{"formula": "Sn substituting for Al at the (101)[010] symmetric tilt grain boundary in θ-CuAl2", "case": "boundary loaded with 1.08 solute atoms per nm²", "xc": "DFT-r2SCAN", "remark": "not checked against measurements; a lower structure of the clean boundary exists", "segregation energy from the same sort of site in bulk CuAl2 (negative if bound) (most stable site) [eV]": -0.38}